DFT results

Q: What does r²SCAN give for bcc W(100) with 8.1 C atoms per nm², deposited at random and annealed (mean of 2 samples, 161 Å² surface cell) (remark: the bare face reconstructs in this cell)?
A: The d(W–C), mean over bonds between added atoms and substrate is 2.21 Å.